First-principles data

Within r2SCAN, Ba3Ta2O7 [I4/mmm] is found to have a compression modulus of 147 GPa.
AgMgPd2 [#139] was studied in PBEsol, where its compression modulus equals 133 GPa.
Within r²SCAN+U, Li4Mn3Ni3O12 [#2] is found to have a compression modulus of 107 GPa.
S4SbSc6 [#63] was studied in r2SCAN, where its compression modulus equals 92 GPa.